Relaxed structures from a DFT study of these cases:
- tris(acetylacetonato)rhodium adsorbed on a full inhibitor layer of (dimethylamino)trimethylsilane (bound by SiMe3(NMe2) → SiC5H14N* + ½ H2; 1.9 per nm²) on bare Ru(0001)
- the reaction Rh(acac)3 → C15H20O6Rh* + H* (by C-H scission; Rh(acac)3 = tris(acetylacetonato)rhodium) at a full inhibitor layer of (dimethylamino)trimethylsilane (bound by SiMe3(NMe2) → SiC5H14N* + ½ H2; 1.9 per nm²) on bare Ru(0001)
- the reaction Rh(acac)3 → Rh(acac)2* + acac* (Rh(acac)3 = tris(acetylacetonato)rhodium) at a full inhibitor layer of (dimethylamino)trimethylsilane (bound by SiMe3(NMe2) → SiC5H14N* + ½ H2; 1.9 per nm²) on bare Ru(0001)
- the reaction [C5H14NSi]* + Rh(acac)3 → acac* + [C5H14NSi]Rh(acac)2* (Rh(acac)3 = tris(acetylacetonato)rhodium) at a full inhibitor layer of (dimethylamino)trimethylsilane (bound by SiMe3(NMe2) → SiC5H14N* + ½ H2; 1.9 per nm²) on bare Ru(0001)
- tris(acetylacetonato)rhodium adsorbed on a full inhibitor layer of (dimethylamino)trimethylsilane (bound by SiMe3(NMe2) → SiC5H14N* + ½ H2; 1.9 per nm²), less one molecule per cell, on bare Ru(0001)
- the reaction Rh(acac)3 → C15H20O6Rh* + H* (by C-H scission; Rh(acac)3 = tris(acetylacetonato)rhodium) at a full inhibitor layer of (dimethylamino)trimethylsilane (bound by SiMe3(NMe2) → SiC5H14N* + ½ H2; 1.9 per nm²), less one molecule per cell, on bare Ru(0001)

They can include metastable forms and reference structures, such as a clean host or a free molecule. Learned potentials proposed many of the starting structures, and made any amorphous part.

A slab (C10H28N2Ru100Si2), relaxed in r2SCAN+rVV10 with the first 50 atoms held:
142
Lattice="13.485 0 0 -6.7425 11.6784 0 0 0 25" pbc="T T F"
Ru 0 1.557 6
Ru 2.697 1.557 6
Ru 5.394 1.557 6
Ru 8.091 1.557 6
Ru 10.788 1.557 6
Ru -1.349 3.893 6
Ru 1.348 3.893 6
Ru 4.045 3.893 6
Ru 6.742 3.893 6
Ru 9.439 3.893 6
Ru -2.697 6.229 6
Ru 0 6.229 6
Ru 2.697 6.229 6
Ru 5.394 6.229 6
Ru 8.091 6.229 6
Ru -4.046 8.564 6
Ru -1.349 8.564 6
Ru 1.348 8.564 6
Ru 4.045 8.564 6
Ru 6.742 8.564 6
Ru -5.394 10.9 6
Ru -2.697 10.9 6
Ru 0 10.9 6
Ru 2.697 10.9 6
Ru 5.394 10.9 6
Ru 1.348 0.779 8.126
Ru 4.045 0.779 8.126
Ru 6.742 0.779 8.126
Ru 9.439 0.779 8.126
Ru 12.136 0.779 8.126
Ru 0 3.114 8.126
Ru 2.697 3.114 8.126
Ru 5.394 3.114 8.126
Ru 8.091 3.114 8.126
Ru 10.788 3.114 8.126
Ru -1.349 5.45 8.126
Ru 1.348 5.45 8.126
Ru 4.045 5.45 8.126
Ru 6.742 5.45 8.126
Ru 9.439 5.45 8.126
Ru -2.697 7.786 8.126
Ru 0 7.786 8.126
Ru 2.697 7.786 8.126
Ru 5.394 7.786 8.126
Ru 8.091 7.786 8.126
Ru -4.046 10.121 8.126
Ru -1.349 10.121 8.126
Ru 1.348 10.121 8.126
Ru 4.045 10.121 8.126
Ru 6.742 10.121 8.126
Ru 2.695 1.565 10.24
Ru 5.395 1.568 10.246
Ru 8.095 1.559 10.246
Ru 6.741 3.893 10.247
Ru -0.003 6.226 10.25
Ru -1.346 8.559 10.226
Ru 4.046 8.566 10.249
Ru -2.698 10.888 10.249
Ru 0.008 10.888 10.25
Ru 5.385 10.891 10.245
Ru 0.005 1.569 10.252
Ru 10.776 1.562 10.252
Ru -1.341 3.888 10.26
Ru 1.347 3.888 10.263
Ru 4.045 3.894 10.256
Ru 9.437 3.896 10.26
Ru -2.699 6.226 10.252
Ru 2.696 6.228 10.257
Ru 5.394 6.231 10.251
Ru 8.092 6.231 10.251
Ru -4.049 8.565 10.251
Ru 1.341 8.571 10.261
Ru 6.741 8.558 10.26
Ru -5.385 10.908 10.256
Ru 2.688 10.895 10.256
Ru 12.125 0.749 12.294
Ru 1.3 0.76 12.335
Ru 4.038 0.768 12.3
Ru 6.721 0.797 12.3
Ru 9.441 0.802 12.295
Ru 2.723 3.121 12.295
Ru 8.098 3.127 12.304
Ru 10.75 3.125 12.297
Ru 5.382 3.153 12.301
Ru 4.047 5.447 12.306
Ru 6.742 5.442 12.305
Ru -1.361 5.479 12.291
Ru 1.355 5.47 12.295
Ru 9.44 5.456 12.304
Ru -2.706 7.787 12.299
Ru -0.019 7.763 12.29
Ru 2.711 7.766 12.295
Ru 5.388 7.778 12.307
Ru 8.099 7.781 12.305
Ru -4.043 10.081 12.301
Ru 4.044 10.093 12.287
Ru 6.76 10.111 12.32
Ru -1.354 10.166 12.331
Ru 0.01 3.145 12.407
Ru 1.375 10.095 12.41
C 0.048 0.227 14.033
C -1.174 11.508 14.031
H 12.396 0.45 14.154
H 6.339 0.686 14.175
H 4.651 0.279 14.471
H 6.865 10.879 14.468
N 0.001 3.109 14.724
N 1.329 10.101 14.726
H 8.596 0.484 14.848
H 11.425 2.579 14.839
H -1.73 4.319 14.814
H -1.038 7.922 14.826
H 3.217 11.032 14.849
H 3.053 2.022 14.929
H 1.872 4.099 14.945
H 0.455 5.161 14.92
H 1.304 7.985 14.932
H 2.912 8.719 14.942
C -1.38 3.358 15.203
C 2.199 11.193 15.221
Si 0.619 1.488 15.288
C 0.839 4.198 15.279
C 1.878 8.842 15.284
Si -0.402 10.326 15.261
C -1.225 8.685 15.587
H -2.309 8.839 15.602
C 2.433 1.557 15.7
H 2.777 0.524 15.818
H -1.421 3.386 16.299
H 2.223 11.215 16.318
H 0.806 4.197 16.378
H 1.872 8.863 16.383
H 2.595 2.076 16.65
H -0.921 8.298 16.565
H 12.177 0.929 16.806
H 6.738 0.547 16.863
C -0.232 1.079 16.914
C -0.381 11.203 16.923
H 0.193 0.146 17.293
H -1.411 11.253 17.29
H -0.069 1.843 17.679
H 0.201 10.663 17.675

A slab (C10H28N2Ru100Si2), relaxed in r2SCAN+rVV10 with the first 50 atoms held:
142
Lattice="13.485 0 0 -6.7425 11.6784 0 0 0 25" pbc="T T F"
Ru 0 1.557 6
Ru 2.697 1.557 6
Ru 5.394 1.557 6
Ru 8.091 1.557 6
Ru 10.788 1.557 6
Ru -1.349 3.893 6
Ru 1.348 3.893 6
Ru 4.045 3.893 6
Ru 6.742 3.893 6
Ru 9.439 3.893 6
Ru -2.697 6.229 6
Ru 0 6.229 6
Ru 2.697 6.229 6
Ru 5.394 6.229 6
Ru 8.091 6.229 6
Ru -4.046 8.564 6
Ru -1.349 8.564 6
Ru 1.348 8.564 6
Ru 4.045 8.564 6
Ru 6.742 8.564 6
Ru -5.394 10.9 6
Ru -2.697 10.9 6
Ru 0 10.9 6
Ru 2.697 10.9 6
Ru 5.394 10.9 6
Ru 1.348 0.779 8.126
Ru 4.045 0.779 8.126
Ru 6.742 0.779 8.126
Ru 9.439 0.779 8.126
Ru 12.136 0.779 8.126
Ru 0 3.114 8.126
Ru 2.697 3.114 8.126
Ru 5.394 3.114 8.126
Ru 8.091 3.114 8.126
Ru 10.788 3.114 8.126
Ru -1.349 5.45 8.126
Ru 1.348 5.45 8.126
Ru 4.045 5.45 8.126
Ru 6.742 5.45 8.126
Ru 9.439 5.45 8.126
Ru -2.697 7.786 8.126
Ru 0 7.786 8.126
Ru 2.697 7.786 8.126
Ru 5.394 7.786 8.126
Ru 8.091 7.786 8.126
Ru -4.046 10.121 8.126
Ru -1.349 10.121 8.126
Ru 1.348 10.121 8.126
Ru 4.045 10.121 8.126
Ru 6.742 10.121 8.126
Ru 2.7 1.56 10.224
Ru 10.782 1.565 10.247
Ru 6.743 3.895 10.247
Ru -0.004 6.224 10.247
Ru -4.053 8.562 10.247
Ru 1.351 8.571 10.244
Ru -2.703 10.898 10.247
Ru 0.01 10.891 10.22
Ru 5.387 10.892 10.25
Ru 0.005 1.569 10.253
Ru 5.401 1.558 10.257
Ru 8.085 1.557 10.27
Ru -1.341 3.889 10.262
Ru 1.347 3.886 10.259
Ru 4.05 3.894 10.255
Ru 9.438 3.893 10.26
Ru -2.697 6.228 10.254
Ru 2.696 6.228 10.256
Ru 5.393 6.232 10.256
Ru 8.09 6.231 10.254
Ru -1.35 8.563 10.255
Ru 4.048 8.56 10.254
Ru 6.741 8.559 10.259
Ru -5.387 10.901 10.259
Ru 2.692 10.896 10.253
Ru 1.317 0.747 12.332
Ru 4.011 0.795 12.284
Ru 6.737 0.776 12.333
Ru 9.451 0.814 12.309
Ru 12.141 0.76 12.286
Ru 2.735 3.109 12.287
Ru 5.392 3.121 12.303
Ru 8.089 3.129 12.305
Ru 10.756 3.131 12.298
Ru 4.045 5.446 12.303
Ru 6.744 5.447 12.307
Ru 9.442 5.45 12.302
Ru -1.364 5.478 12.296
Ru 1.362 5.472 12.292
Ru -0.001 7.741 12.296
Ru -2.706 7.776 12.304
Ru 2.693 7.775 12.297
Ru 5.391 7.767 12.307
Ru 8.094 7.777 12.308
Ru -4.018 10.097 12.3
Ru -1.362 10.114 12.329
Ru 4.016 10.088 12.317
Ru 6.765 10.117 12.318
Ru 0.02 3.14 12.404
Ru 1.34 10.114 12.37
C 0.075 0.219 14.034
C 0.07 10.802 13.968
H 6.694 0.25 14.211
H 12.442 0.484 14.172
H -0.999 10.386 14.183
H 3.928 10.195 14.399
H 6.878 10.873 14.474
H 9.635 0.786 14.55
N 0.067 3.09 14.715
H 3.158 2.122 14.808
H 11.507 2.512 14.838
H 1.914 4.131 14.923
H -1.689 4.258 14.86
H 0.467 5.153 14.929
H 1.444 7.844 15.064
Si 0.747 1.481 15.249
C -1.313 3.294 15.217
C 0.883 4.197 15.269
H 2.972 0.538 15.534
C 3.623 10.044 15.483
C 9.41 0.541 15.625
C 2.585 1.562 15.553
H -0.22 8.002 15.611
H 3.47 8.975 15.613
Si 0.839 10.208 15.604
C 0.801 8.358 15.783
N 2.463 10.809 15.812
H 8.532 1.124 15.906
H 4.495 10.368 16.065
H 10.271 0.896 16.202
H -1.34 3.291 16.314
H 0.864 4.185 16.369
H 2.786 1.984 16.543
H 1.094 8.067 16.795
H 6.477 0.389 16.868
H 12.428 0.906 16.919
C 0.019 1.082 16.936
H -1.244 10.607 16.857
C -0.219 10.978 16.942
H 0.496 0.167 17.3
H 0.225 1.865 17.671
H 0.152 10.721 17.937

A slab (C25H49N2O6RhRu100Si2), relaxed in r2SCAN+rVV10 with the first 50 atoms held:
185
Lattice="13.485 0 0 -6.7425 11.6784 0 0 0 30" pbc="T T F"
Ru 0 1.557 6
Ru 2.697 1.557 6
Ru 5.394 1.557 6
Ru 8.091 1.557 6
Ru 10.788 1.557 6
Ru -1.349 3.893 6
Ru 1.348 3.893 6
Ru 4.045 3.893 6
Ru 6.742 3.893 6
Ru 9.439 3.893 6
Ru -2.697 6.229 6
Ru 0 6.229 6
Ru 2.697 6.229 6
Ru 5.394 6.229 6
Ru 8.091 6.229 6
Ru -4.046 8.564 6
Ru -1.349 8.564 6
Ru 1.348 8.564 6
Ru 4.045 8.564 6
Ru 6.742 8.564 6
Ru -5.394 10.9 6
Ru -2.697 10.9 6
Ru 0 10.9 6
Ru 2.697 10.9 6
Ru 5.394 10.9 6
Ru 1.348 0.779 8.126
Ru 4.045 0.779 8.126
Ru 6.742 0.779 8.126
Ru 9.439 0.779 8.126
Ru 12.136 0.779 8.126
Ru 0 3.114 8.126
Ru 2.697 3.114 8.126
Ru 5.394 3.114 8.126
Ru 8.091 3.114 8.126
Ru 10.788 3.114 8.126
Ru -1.349 5.45 8.126
Ru 1.348 5.45 8.126
Ru 4.045 5.45 8.126
Ru 6.742 5.45 8.126
Ru 9.439 5.45 8.126
Ru -2.697 7.786 8.126
Ru 0 7.786 8.126
Ru 2.697 7.786 8.126
Ru 5.394 7.786 8.126
Ru 8.091 7.786 8.126
Ru -4.046 10.121 8.126
Ru -1.349 10.121 8.126
Ru 1.348 10.121 8.126
Ru 4.045 10.121 8.126
Ru 6.742 10.121 8.126
Ru 0.004 1.57 10.239
Ru 2.698 1.567 10.241
Ru 8.091 1.56 10.24
Ru 10.781 1.565 10.237
Ru 1.344 3.888 10.245
Ru 4.04 3.891 10.239
Ru 6.731 3.892 10.239
Ru 0 6.225 10.246
Ru 2.694 6.224 10.241
Ru -1.342 8.564 10.242
Ru -2.69 10.886 10.239
Ru 5.384 10.887 10.245
Ru 5.394 1.563 10.252
Ru -1.339 3.891 10.251
Ru 9.445 3.899 10.253
Ru -2.697 6.228 10.256
Ru 5.387 6.228 10.262
Ru 8.102 6.243 10.264
Ru -4.05 8.561 10.258
Ru 1.345 8.579 10.272
Ru 4.049 8.563 10.257
Ru 6.74 8.554 10.284
Ru -5.393 10.904 10.258
Ru 0.014 10.884 10.262
Ru 2.7 10.891 10.251
Ru 1.293 0.762 12.341
Ru 3.998 0.754 12.283
Ru 6.758 0.781 12.259
Ru 9.464 0.805 12.265
Ru 12.123 0.754 12.278
Ru 2.649 3.092 12.303
Ru 8.144 3.1 12.27
Ru 10.764 3.133 12.288
Ru 1.329 5.441 12.274
Ru 6.802 5.446 12.28
Ru -1.348 5.473 12.288
Ru 9.489 5.451 12.292
Ru -2.684 7.755 12.289
Ru -0.006 7.756 12.299
Ru 2.671 7.781 12.279
Ru -4.023 10.136 12.283
Ru -1.347 10.126 12.333
Ru 4.032 10.109 12.288
Ru 6.738 10.139 12.299
Ru -0.001 3.137 12.407
Ru 3.998 5.495 12.406
Ru 5.39 7.772 12.367
Ru 8.112 7.8 12.367
Ru 1.386 10.153 12.416
Ru 5.479 3.07 12.45
H 3.995 2.301 13.275
C -0.001 0.21 14.018
H 12.346 0.463 14.123
C 5.758 4.344 14.384
O 6.84 5.178 14.356
C 4.173 6.337 14.444
H 6.751 10.848 14.422
H 6.951 0.614 14.526
H 8.719 0.906 14.5
C 4.441 4.935 14.465
O 5.17 7.294 14.509
C -1.52 10.268 14.459
H -4.449 10.355 14.508
C 6.026 2.968 14.581
H 0.282 7.363 14.621
H 2.454 7.633 14.61
O 7.901 7.939 14.712
H -2.293 9.532 14.701
H 11.275 2.314 14.785
H 7.062 2.769 14.843
N -0.2 3.02 14.768
H -2.029 4.076 14.786
N 1.402 10.553 14.755
H -1.9 11.253 14.765
H 3.683 4.297 14.904
H 3.47 10.874 14.931
C 7.914 0.311 14.962
H 2.86 2.286 15.038
H 0.057 5.089 15.017
H 5.295 2.363 15.107
H 1.551 4.143 15.052
C 2.93 6.795 15.137
C -1.614 3.141 15.183
H 2.189 6.004 15.194
Si 0.524 1.449 15.309
H 2.977 9.223 15.29
C 0.511 4.159 15.369
Si -0.069 9.74 15.44
C 2.693 10.26 15.406
C -4.647 8.416 15.487
C -4.512 9.893 15.51
C 0.02 7.884 15.553
Rh 6.681 6.662 15.716
H 2.822 0.732 15.834
C 2.315 1.697 15.773
H -0.995 7.557 15.805
H 7.887 0.57 16.031
H -5.443 10.254 15.957
H 3.182 7.143 16.15
H -3.67 10.221 16.115
H -1.705 3.154 16.278
H 0.698 7.541 16.338
C -3.88 7.668 16.364
H 0.458 4.135 16.471
H 2.658 10.512 16.477
H 12.125 0.707 16.807
H 2.38 2.177 16.755
O 5.514 5.458 16.818
O 8.19 5.817 16.769
C 9.322 6.377 16.845
H -3.015 8.162 16.792
C -0.31 0.979 16.934
O 6.49 8.215 16.988
H -2.116 5.82 17.224
C -0.227 10.302 17.239
H -0.523 11.349 17.341
H 0.208 0.112 17.353
H 10.151 4.566 17.597
C -3.115 5.632 17.62
H -0.25 1.778 17.679
H -1.01 9.699 17.711
H 3.292 4.491 17.821
H 0.686 10.147 17.824
C 4.946 5.82 17.893
C 5.764 8.176 18.031
H 5.232 10.23 18.202
C 4.096 4.748 18.516
C 5.024 7.081 18.494
H 4.695 3.846 18.657
H -3.135 5.961 18.664
C 5.722 9.463 18.805
H 6.741 9.808 18.993
H 4.464 7.223 19.407
H 3.665 5.058 19.466
H 5.192 9.359 19.749

A slab (C25H49N2O6RhRu100Si2), relaxed in r2SCAN+rVV10 with the first 50 atoms held:
185
Lattice="13.485 0 0 -6.7425 11.6784 0 0 0 30" pbc="T T F"
Ru 0 1.557 6
Ru 2.697 1.557 6
Ru 5.394 1.557 6
Ru 8.091 1.557 6
Ru 10.788 1.557 6
Ru -1.349 3.893 6
Ru 1.348 3.893 6
Ru 4.045 3.893 6
Ru 6.742 3.893 6
Ru 9.439 3.893 6
Ru -2.697 6.229 6
Ru 0 6.229 6
Ru 2.697 6.229 6
Ru 5.394 6.229 6
Ru 8.091 6.229 6
Ru -4.046 8.564 6
Ru -1.349 8.564 6
Ru 1.348 8.564 6
Ru 4.045 8.564 6
Ru 6.742 8.564 6
Ru -5.394 10.9 6
Ru -2.697 10.9 6
Ru 0 10.9 6
Ru 2.697 10.9 6
Ru 5.394 10.9 6
Ru 1.348 0.779 8.126
Ru 4.045 0.779 8.126
Ru 6.742 0.779 8.126
Ru 9.439 0.779 8.126
Ru 12.136 0.779 8.126
Ru 0 3.114 8.126
Ru 2.697 3.114 8.126
Ru 5.394 3.114 8.126
Ru 8.091 3.114 8.126
Ru 10.788 3.114 8.126
Ru -1.349 5.45 8.126
Ru 1.348 5.45 8.126
Ru 4.045 5.45 8.126
Ru 6.742 5.45 8.126
Ru 9.439 5.45 8.126
Ru -2.697 7.786 8.126
Ru 0 7.786 8.126
Ru 2.697 7.786 8.126
Ru 5.394 7.786 8.126
Ru 8.091 7.786 8.126
Ru -4.046 10.121 8.126
Ru -1.349 10.121 8.126
Ru 1.348 10.121 8.126
Ru 4.045 10.121 8.126
Ru 6.742 10.121 8.126
Ru 0.001 1.568 10.244
Ru 2.698 1.561 10.233
Ru 5.4 1.566 10.237
Ru 10.785 1.561 10.242
Ru 4.04 3.896 10.242
Ru 6.738 3.896 10.24
Ru -0.002 6.221 10.24
Ru 2.69 6.229 10.249
Ru -1.349 8.559 10.245
Ru 0.019 10.887 10.217
Ru 2.699 10.888 10.242
Ru 5.387 10.887 10.249
Ru 8.093 1.557 10.252
Ru -1.342 3.884 10.252
Ru 1.344 3.883 10.257
Ru 9.442 3.893 10.26
Ru -2.696 6.227 10.252
Ru 5.393 6.231 10.261
Ru 8.098 6.239 10.268
Ru -4.052 8.556 10.255
Ru 1.349 8.576 10.257
Ru 4.05 8.562 10.259
Ru 6.741 8.557 10.288
Ru -5.392 10.9 10.269
Ru -2.702 10.897 10.255
Ru 6.747 0.75 12.287
Ru 12.123 0.742 12.287
Ru 4.022 0.795 12.279
Ru 9.462 0.786 12.289
Ru 2.681 3.096 12.287
Ru 8.133 3.091 12.279
Ru 10.754 3.124 12.294
Ru 6.796 5.429 12.297
Ru 9.486 5.441 12.288
Ru -1.354 5.477 12.292
Ru 1.317 5.451 12.277
Ru -0.012 7.739 12.291
Ru -2.667 7.752 12.283
Ru 2.655 7.804 12.293
Ru -4.006 10.105 12.316
Ru -1.326 10.109 12.301
Ru 3.998 10.114 12.293
Ru 6.724 10.133 12.305
Ru 1.293 0.771 12.38
Ru -0.004 3.146 12.409
Ru 5.414 3.061 12.359
Ru 3.992 5.475 12.388
Ru 5.4 7.775 12.362
Ru 8.11 7.78 12.366
Ru 1.348 10.126 12.402
H 2.717 0.076 13.338
C 0.073 10.852 13.986
C -0.001 0.245 14.064
H 6.674 0.313 14.149
H -1.018 10.458 14.135
H 12.348 0.456 14.163
H -3.212 9.441 14.261
C 5.588 4.39 14.39
O 6.734 5.122 14.391
C 4.152 6.498 14.425
C 5.713 2.984 14.527
C 4.317 5.078 14.474
O 5.219 7.369 14.484
H 6.806 10.896 14.494
H 11.279 2.351 14.745
O 8.05 7.78 14.726
H 2.697 8.079 14.712
H 2.855 2.318 14.806
H 6.701 2.652 14.834
N -0.207 3.09 14.758
H -2.054 4.116 14.804
H 3.52 4.507 14.937
H 8.96 0.775 14.956
H 4.889 2.445 14.981
H 1.511 4.284 15.035
H -0.019 5.17 15.026
H 2.078 6.436 15.028
H -4.669 10.191 14.983
C 2.95 7.082 15.108
C -1.626 3.176 15.171
C -3.861 9.484 15.176
H 10.558 0.132 15.311
Si 0.544 1.534 15.302
H 0.463 7.944 15.276
C 0.474 4.251 15.363
C -4.423 8.146 15.46
C 2.358 1.809 15.636
C 9.55 0.259 15.725
Rh 6.675 6.651 15.721
H 2.862 0.846 15.751
Si 0.564 10.382 15.751
H -1.025 8.553 15.965
C 0.064 8.611 16.044
H -3.224 9.848 15.983
N 2.235 10.655 16.058
H 3.203 7.23 16.167
H -1.721 3.15 16.265
H 0.435 4.212 16.464
C -3.824 7.382 16.455
H 9.621 0.928 16.602
H 2.499 2.383 16.557
H 4.012 9.664 16.586
H -1.541 11.469 16.581
H 6.587 0.858 16.777
O 5.379 5.588 16.818
H 12.263 0.784 16.937
O 8.028 5.721 16.881
H -2.895 7.77 16.853
C -0.482 11.494 16.856
C -0.173 1.084 16.982
C 9.201 6.184 17.014
H 0.349 8.234 17.03
O 6.652 8.222 16.972
C 3.037 9.934 17.018
H 2.546 9.01 17.325
H 0.4 0.234 17.365
H 10.018 4.33 17.647
H -0.076 1.895 17.711
H -2.347 5.704 17.837
H 3.122 4.872 17.946
C 10.1 5.385 17.912
C 4.935 5.978 17.942
H 3.224 10.533 17.925
H -0.399 11.202 17.907
C 6.031 8.218 18.082
H 5.769 10.31 18.372
C 3.998 4.997 18.589
C 5.218 7.191 18.577
H 4.485 4.023 18.658
H 9.765 5.486 18.948
C 6.215 9.464 18.898
H 7.282 9.673 18.998
H 4.761 7.355 19.542
H 3.675 5.32 19.576
H 5.764 9.38 19.885

A slab (C10H28N2Ru100Si2), relaxed in r2SCAN+rVV10 with the first 50 atoms held:
142
Lattice="13.485 0 0 -6.7425 11.6784 0 0 0 25" pbc="T T F"
Ru 0 1.557 6
Ru 2.697 1.557 6
Ru 5.394 1.557 6
Ru 8.091 1.557 6
Ru 10.788 1.557 6
Ru -1.349 3.893 6
Ru 1.348 3.893 6
Ru 4.045 3.893 6
Ru 6.742 3.893 6
Ru 9.439 3.893 6
Ru -2.697 6.229 6
Ru 0 6.229 6
Ru 2.697 6.229 6
Ru 5.394 6.229 6
Ru 8.091 6.229 6
Ru -4.046 8.564 6
Ru -1.349 8.564 6
Ru 1.348 8.564 6
Ru 4.045 8.564 6
Ru 6.742 8.564 6
Ru -5.394 10.9 6
Ru -2.697 10.9 6
Ru 0 10.9 6
Ru 2.697 10.9 6
Ru 5.394 10.9 6
Ru 1.348 0.779 8.126
Ru 4.045 0.779 8.126
Ru 6.742 0.779 8.126
Ru 9.439 0.779 8.126
Ru 12.136 0.779 8.126
Ru 0 3.114 8.126
Ru 2.697 3.114 8.126
Ru 5.394 3.114 8.126
Ru 8.091 3.114 8.126
Ru 10.788 3.114 8.126
Ru -1.349 5.45 8.126
Ru 1.348 5.45 8.126
Ru 4.045 5.45 8.126
Ru 6.742 5.45 8.126
Ru 9.439 5.45 8.126
Ru -2.697 7.786 8.126
Ru 0 7.786 8.126
Ru 2.697 7.786 8.126
Ru 5.394 7.786 8.126
Ru 8.091 7.786 8.126
Ru -4.046 10.121 8.126
Ru -1.349 10.121 8.126
Ru 1.348 10.121 8.126
Ru 4.045 10.121 8.126
Ru 6.742 10.121 8.126
Ru 2.7 1.56 10.225
Ru 10.782 1.565 10.246
Ru 6.743 3.896 10.246
Ru -0.004 6.223 10.246
Ru -4.053 8.562 10.247
Ru 1.351 8.571 10.245
Ru -2.702 10.898 10.248
Ru 0.01 10.892 10.22
Ru 5.388 10.892 10.25
Ru 0.004 1.57 10.252
Ru 5.401 1.559 10.257
Ru 8.085 1.556 10.269
Ru -1.341 3.888 10.262
Ru 1.347 3.886 10.26
Ru 4.05 3.894 10.255
Ru 9.438 3.893 10.26
Ru -2.697 6.228 10.254
Ru 2.696 6.228 10.257
Ru 5.394 6.232 10.256
Ru 8.09 6.231 10.254
Ru -1.35 8.563 10.255
Ru 4.047 8.561 10.254
Ru 6.741 8.559 10.259
Ru -5.387 10.901 10.259
Ru 2.692 10.896 10.252
Ru 1.316 0.748 12.331
Ru 4.009 0.794 12.285
Ru 6.738 0.776 12.335
Ru 9.451 0.815 12.306
Ru 12.138 0.759 12.288
Ru 2.734 3.109 12.286
Ru 5.392 3.121 12.303
Ru 8.091 3.127 12.304
Ru 10.754 3.129 12.298
Ru 4.044 5.447 12.303
Ru 6.744 5.448 12.307
Ru 9.442 5.45 12.302
Ru -1.364 5.477 12.296
Ru 1.361 5.472 12.293
Ru -0.002 7.741 12.296
Ru -2.705 7.775 12.304
Ru 2.692 7.777 12.297
Ru 5.391 7.766 12.307
Ru 8.093 7.778 12.308
Ru -4.017 10.096 12.3
Ru -1.362 10.115 12.328
Ru 4.015 10.091 12.317
Ru 6.764 10.118 12.318
Ru 0.022 3.14 12.405
Ru 1.342 10.115 12.371
C 0.071 0.214 14.031
C 0.07 10.805 13.966
H 6.694 0.253 14.211
H 12.439 0.485 14.173
H -0.997 10.386 14.183
H 3.953 10.253 14.413
H 6.872 10.867 14.469
H 9.665 0.837 14.638
N 0.077 3.084 14.718
H 3.162 2.095 14.803
H 11.515 2.515 14.863
H 1.933 4.109 14.918
H -1.674 4.259 14.866
H 0.496 5.145 14.927
H 1.505 7.852 15.093
Si 0.748 1.471 15.249
C -1.299 3.297 15.229
C 0.903 4.186 15.268
H 2.965 0.511 15.53
C 2.587 1.54 15.55
H -0.198 7.998 15.5
C 3.631 10.066 15.484
H 3.481 8.992 15.581
Si 0.844 10.209 15.601
C 9.407 0.554 15.691
C 0.804 8.358 15.761
N 2.462 10.812 15.824
H 8.515 1.119 15.964
H 4.492 10.373 16.091
H 10.241 0.894 16.316
H -1.317 3.304 16.326
H 0.888 4.175 16.367
H 2.794 1.96 16.539
H 1.012 8.058 16.793
H -1.251 10.589 16.844
H 6.465 0.375 16.875
H 12.428 0.903 16.917
C 0.021 1.072 16.935
C -0.228 10.964 16.939
H 0.493 0.154 17.298
H 0.231 1.853 17.672
H 0.138 10.699 17.933
